GGA-PBEsol gives a NiGa(210) slab in No. 198 (no spin) a surface formation energy of 1.69 J m-2. r²SCAN predicts that a Co6Al19(001) slab in No. 12 (no spin) has a surface formation energy of 1.49 J m-2. When SiO2 (amorphous) is measured, the mean surface energy is 0.27 J/m² (surface enthalpy). r2SCAN+rVV10 predicts that a (111)-oriented surface of silica (SiO2) in No. 217 (remark: may be polar) has a surface formation energy of 1.21 J m-2. r²SCAN predicts that a MnFe6Si(011) slab in No. 65 has a surface formation energy of 2.30 J m-2.